TASK run on NaTiSe4 (No. 14), ε_biax = +1% in the (010) plane finished: calculated lowest direct band-gap energy E_dir = 1.421 eV
r2SCAN+rVV10 run on ZnSnSCl2 (No. 63), -1.6% [001] uniaxial strain finished: calculated lowest direct band-gap energy E_dir = 2.802 eV
LDA run on Sc2H2IBr3 (P3m1) finished: calculated lowest direct band-gap energy E_dir = 2.207 eV
HSE06+D3(BJ) run on SbAs5S3Se6 (No. 8), -3% [100] uniaxial strain finished: calculated lowest direct band-gap energy E_dir = 0.904 eV
HSE06 run on Ba5Se4Te (I4/m) finished: calculated lowest direct band-gap energy E_dir = 2.787 eV
revM06 run on Al3BNP3 (Cm), +2% biaxial strain in the (010) plane, other dimensions held finished: calculated lowest direct band-gap energy E_dir = 2.173 eV, median optical transition energy = 7.221 eV
HSE12 run on Rb2AsGeH (P21/m), on the lattice of Rb2AsSnH finished: calculated lowest direct band-gap energy E_dir = 0.626 eV
AK13 run on Cu4Sc4Se7S (No. 44), with the lattice vectors of Cu4In4Se7S finished: calculated lowest direct band-gap energy E_dir = 1.666 eV